First-principles data

Task: estimate the ωB97M-V//ωB97X-D3(BJ) result for gaseous GeCl3(NSi2H6) (name: trichloro(disilylamino)germane) (remark: not checked against measurements).
Answer: ionization energy without geometry relaxation 10.13 eV, adiabatic ionisation potential (AIP) 9.46 eV, VEA 0.11 eV, adiabatic electron affinity E$_{ea}$ 1.71 eV and anion vertical detachment energy 3.59 eV

Task: estimate the B2GP-PLYP-D3(BJ)//ωB97X-D3(BJ) result for gaseous Ru(MeCp)2 (name: bis(methylcyclopentadienyl)ruthenium).
Answer: ionization energy without geometry relaxation 7.27 eV

Q: What does r2SCAN-D4//ωB97X-D3(BJ) give for gaseous SiMe2F(NHSiMe3) (name: fluorodimethyl(trimethylsilylamino)silane) (remark: not checked against measurements)?
A: The ionization energy without geometry relaxation is 8.86 eV and the adiabatic ionisation potential (AIP) is 8.23 eV.

Task: estimate the B2GP-PLYP-D3(BJ)//ωB97X-D3(BJ) result for gaseous SiH3I (name: iodosilane).
Answer: ionization energy without geometry relaxation 9.72 eV and adiabatic ionisation potential (AIP) 9.43 eV

Q: What does r2SCAN-D4//ωB97X-D3(BJ) give for gaseous SnHF2 (name: difluorohydridotin) (remark: not checked against measurements)?
A: The ionization energy without geometry relaxation is 10.00 eV, the adiabatic ionisation potential (AIP) is 9.03 eV, the VEA is 2.31 eV, the adiabatic electron affinity E$_{ea}$ is 2.88 eV and the anion vertical detachment energy is 3.16 eV.

Q: What does r2SCAN-D4//ωB97X-D3(BJ) give for gaseous AsOF3 (name: trifluorooxoarsenic) (remark: not checked against measurements)?
A: The ionization energy without geometry relaxation is 12.74 eV, the adiabatic ionisation potential (AIP) is 12.02 eV, the VEA is 0.49 eV, the adiabatic electron affinity E$_{ea}$ is 2.23 eV and the anion vertical detachment energy is 4.14 eV.

Task: estimate the B2GP-PLYP-D3(BJ)//ωB97X-D3(BJ) result for gaseous Mo(NtBu)Me (name: (tert-butylimido)(methyl)molybdenum) (remark: not checked against measurements; spin-contaminated).
Answer: ionization energy without geometry relaxation 7.33 eV, adiabatic ionisation potential (AIP) 6.28 eV, VEA 0.74 eV, adiabatic electron affinity E$_{ea}$ 0.86 eV and anion vertical detachment energy 0.87 eV

Task: estimate the ωB97M-V//ωB97X-D3(BJ) result for gaseous Mo(NtBu)2Cl2 (name: bis(tert-butylimido)dichloromolybdenum) (remark: not checked against measurements).
Answer: ionization energy without geometry relaxation 8.91 eV, adiabatic ionisation potential (AIP) 8.23 eV, VEA 1.08 eV, adiabatic electron affinity E$_{ea}$ 1.81 eV and anion vertical detachment energy 2.33 eV

Task: estimate the CCSD(T)//ωB97X-D3(BJ) result for gaseous Al(OAc) (name: (acetato)aluminium) (remark: not checked against measurements).
Answer: ionization energy without geometry relaxation 8.30 eV and adiabatic ionisation potential (AIP) 7.95 eV

Q: What does r2SCAN-D4//ωB97X-D3(BJ) give for gaseous AlH2(vinyl) (name: dihydrido(vinyl)aluminium) (remark: not checked against measurements)?
A: The ionization energy without geometry relaxation is 10.06 eV, the adiabatic ionisation potential (AIP) is 9.12 eV, the adiabatic electron affinity E$_{ea}$ is 0.53 eV and the anion vertical detachment energy is 1.08 eV.

Q: What does PBE0-D3(BJ)//ωB97X-D3(BJ) give for gaseous TeO2Br (name: bromodioxotellurium) (remark: not checked against measurements)?
A: The ionization energy without geometry relaxation is 10.56 eV, the adiabatic ionization energy (rearranged cation) is 9.47 eV, the VEA is 3.95 eV, the adiabatic electron affinity E$_{ea}$ is 4.27 eV and the anion vertical detachment energy is 4.44 eV.

Task: estimate the ωB97M-V//ωB97X-D3(BJ) result for gaseous LaFCl2 (name: dichlorofluorolanthanum).
Answer: ionization energy without geometry relaxation 11.24 eV

Task: estimate the CCSD(T)//ωB97X-D3(BJ) result for gaseous SbH2(NHMe) (name: dihydrido(methylamido)antimony) (remark: not checked against measurements).
Answer: ionization energy without geometry relaxation 8.97 eV and adiabatic ionisation potential (AIP) 8.14 eV

Task: estimate the B2GP-PLYP-D3(BJ)//ωB97X-D3(BJ) result for gaseous SiI(OMe) (name: iodo(methoxo)silicon) (remark: not checked against measurements).
Answer: ionization energy without geometry relaxation 8.92 eV, adiabatic ionisation potential (AIP) 8.57 eV, VEA 0.35 eV, adiabatic electron affinity E$_{ea}$ 0.78 eV and anion vertical detachment energy 1.18 eV

Task: estimate the r2SCAN-D4//ωB97X-D3(BJ) result for gaseous Ru(CO)3(OH2) (name: aquatricarbonylruthenium) (remark: not checked against measurements).
Answer: ionization energy without geometry relaxation 7.84 eV, adiabatic ionisation potential (AIP) 7.11 eV, VEA 0.76 eV, electron affinity (adiabatic, anion in loosely held pieces) 1.38 eV and anion vertical detachment energy (anion consists of loosely bound fragments) 2.57 eV

Task: estimate the ωB97M-V//ωB97X-D3(BJ) result for gaseous ReO(OH) (name: hydroxooxorhenium) (remark: not checked against measurements).
Answer: ionization energy without geometry relaxation 8.63 eV, adiabatic ionisation potential (AIP) 8.56 eV, VEA 1.45 eV, adiabatic electron affinity E$_{ea}$ 1.68 eV and anion vertical detachment energy 1.89 eV

Q: What does PBE0-D3(BJ)//ωB97X-D3(BJ) give for gaseous Rh(allyl)2 (name: bis(allyl)rhodium) (remark: not checked against measurements)?
A: The ionization energy without geometry relaxation is 7.33 eV, the adiabatic ionisation potential (AIP) is 6.31 eV, the VEA is 1.11 eV, the adiabatic electron affinity E$_{ea}$ is 1.43 eV and the anion vertical detachment energy is 1.48 eV.

Q: What does PBE0-D3(BJ)//ωB97X-D3(BJ) give for gaseous Ta(NEt2)2 (name: bis(diethylamido)tantalum) (remark: not checked against measurements)?
A: The ionization energy without geometry relaxation is 5.42 eV.

Q: What does ωB97M-V//ωB97X-D3(BJ) give for gaseous HfCl3(OEt) (name: trichloro(ethoxo)hafnium) (remark: not checked against measurements)?
A: The ionization energy without geometry relaxation is 11.13 eV, the adiabatic ionisation potential (AIP) is 10.33 eV, the adiabatic electron affinity E$_{ea}$ is 0.62 eV and the anion vertical detachment energy is 2.01 eV.

Task: estimate the r2SCAN-D4//ωB97X-D3(BJ) result for gaseous GeHMe3 (name: trimethylgermane) (remark: not checked against measurements).
Answer: ionization energy without geometry relaxation 10.01 eV and adiabatic ionisation potential (AIP) 9.07 eV

Task: estimate the r2SCAN-D4//ωB97X-D3(BJ) result for gaseous InMe2(OPh) (name: dimethyl(phenoxo)indium) (remark: not checked against measurements).
Answer: ionization energy without geometry relaxation 7.51 eV, adiabatic ionisation potential (AIP) 7.02 eV, adiabatic electron affinity E$_{ea}$ 1.06 eV and anion vertical detachment energy 1.89 eV

Q: What does r2SCAN-D4//ωB97X-D3(BJ) give for gaseous InOF (name: fluorooxoindium) (remark: not checked against measurements)?
A: The ionization energy without geometry relaxation is 9.98 eV, the adiabatic ionisation potential (AIP) is 9.76 eV, the VEA is 1.14 eV, the adiabatic electron affinity E$_{ea}$ is 2.09 eV and the anion vertical detachment energy is 2.99 eV.

Q: What does ωB97M-V//ωB97X-D3(BJ) give for gaseous SnCl2Br2 (name: dibromodichlorotin) (remark: not checked against measurements)?
A: The ionization energy without geometry relaxation is 11.18 eV, the adiabatic ionisation potential (AIP) is 10.51 eV, the VEA is 1.42 eV, the adiabatic electron affinity E$_{ea}$ is 2.56 eV and the anion vertical detachment energy is 3.63 eV.

Q: What does ωB97M-V//ωB97X-D3(BJ) give for gaseous Se(vinyl) (name: vinylselenium) (remark: not checked against measurements)?
A: The ionization energy without geometry relaxation is 8.69 eV, the VEA is 1.94 eV, the adiabatic electron affinity E$_{ea}$ is 2.01 eV and the anion vertical detachment energy is 2.02 eV.